formula; space group; method; remark; formation energy per atom [eV atom⁻¹]
MoTeO6; Pmn21; PBE; doubtful: it includes the strain energy of another functional's geometry; -0.95
Ge2Ga2O5; P-3m1; SevenNet-l3i5 (machine-learned potential); doubtful: it includes the strain energy of another functional's geometry; -1.14